Calculated properties

crystal; symmetry; method; result
CuCsO; No. 139; DFT (PBE); "density 4.60 g/cm³; energy above competing phases 13 meV/atom; cohesive energy 3.41 eV/atom"
La2Rh5B4; Fmmm; DFT (r2SCAN); "density 8.85 g/cm³; cohesive energy 6.20 eV/atom; states at Fermi level 0.34 per eV per atom"
Ra2BiCuSe4; Cmc21; r2SCAN+rVV10; "density 7.07 g/cm³; energy above competing phases 24 meV/atom; cohesive energy 3.89 eV/atom"
AuPtNa2Rb; No. 107; DFT (r2SCAN); "density 6.25 g/cm³; energy above competing phases 120 meV/atom; cohesive energy 2.57 eV/atom; states at Fermi level 0.04 per eV per atom"
U3B2N2; No. 187; DFT (r2SCAN); "density 13.56 g/cm³; cohesive energy 6.51 eV/atom; states at Fermi level 0.868 per eV per atom"
NaB5C; No. 123; DFT (r2SCAN); "density 2.20 g/cm³; energy above competing phases -21 meV/atom; cohesive energy 5.79 eV/atom"
RhFe2Si; No. 166; DFT (r2SCAN); "density 8.39 g/cm³; energy above competing phases 26 meV/atom; cohesive energy 5.30 eV/atom; states at Fermi level 0.44 per eV per atom"
TiMg2SiO6; No. 146; DFT (r2SCAN); "density 3.87 g/cm³; energy above competing phases 85 meV/atom; cohesive energy 6.05 eV/atom"
TiNaKF6; No. 129; DFT (PBEsol); density 2.58 g/cm³
KFeC2N2; No. 12; DFT (r2SCAN); "density 2.52 g/cm³; energy above competing phases 387 meV/atom; cohesive energy 4.96 eV/atom"
TlHg3SbTe5; R-3m; r2SCAN+rVV10; "density 7.53 g/cm³; energy above competing phases 41 meV/atom; cohesive energy 2.14 eV/atom"
KLaCo2O6; C2/c; DFT (r2SCAN); "density 4.08 g/cm³; cohesive energy 4.95 eV/atom"